formula & symmetry & theory & remark & result \\
\hline
orthorhombic AuCa2N & Cmcm & r2SCAN+SOC & The undoped crystal's own electrons and holes change the coefficient by 10 μV/K or more up to 10²⁰ per cm³ at 300 K, up to 10²⁰ at 600 K and up to 10²¹ at 900 K, and the second set's often at heavier doping and lower temperature too. Those values, of which some even have their sign reversed, hang on the overlap, and on giving electrons and holes the same relaxation time. r2SCAN can close a real gap. HSE06 gives these bands no gap & n_i at 300 K 8.3e+19 cm⁻³; n_i at 600 K 1.5e+20 cm⁻³; n_i at 900 K 2.3e+20 cm⁻³ \\
Na3AuIn2 & Fd-3m & DFT (r2SCAN) & - & plasma frequency 2.7 eV; root-mean-square Fermi velocity 0.39 ×10⁶ m/s; density of states at the Fermi level for both spins 0.46 per eV per atom; dimensionless electron–phonon coupling (EPC) strength λ 0.50; transport e-ph coupling strength (λ_tr) 0.49; phonon energy at which the cumulative transport electron-phonon coupling reaches half its total 9.2 meV \\